DFT results

Calculations on Pb1 S3 Zr1 (#62) with HSE06 yield a theoretical minimum direct energy gap of 1.68 eV and a theoretical E_gap with SO coupling of 1.45 eV.